Calculations on γ-InSe (R3m) with As on 2% of the Se sites (3.4×10²⁰ cm⁻³) (bulk layered crystal, periodic array of neutral dopants, site beside 3 In (in its layer's lower half, along z), at the undoped r2SCAN+rVV10 lattice, site symmetry 3m) with r2SCAN+rVV10 (remark: not checked against measurements; another form is close in energy, and other methods may prefer it) yield a mean As nearest-neighbour bond length of 2.594 angstrom, an As displacement from the substitutional site of 0.16 angstrom, an average bond length of the replaced host atom before doping of 2.645 angstrom, a mean lattice strain Δa/a on cell relaxation of -0.089 %, a (c − c₀)/c₀ expected on cell optimisation of -0.730 % and an eigenstrain perpendicular to the c axis of 0.231 %.